Compound  Theory  Spacing [Å]
Pt(001) on Sr-ended SrHfO3(101) (orthorhombic perovskite structure)  r²SCAN+rVV10  2.41
Ir(001) on LaInO3(100) (orthorhombic perovskite structure)  r²SCAN+rVV10  1.54
Ir(111)/V-terminated V3Si(001) interface  r²SCAN+rVV10  1.68
Hf(0001)/LaOCl(001) interface  r²SCAN+rVV10  1.86
W(110)/β-gallia-structured Ga2O3(100) interface  r²SCAN+rVV10  1.85
Ni(111)/C49-structured TiSi2(010) interface  r²SCAN+rVV10  1.74
Pt(001)/AlF3(11−20) interface  r²SCAN+rVV10  2.70
TiAl(101)/tetragonal zirconia-structured ZrO2(101) interface  r²SCAN+rVV10  1.20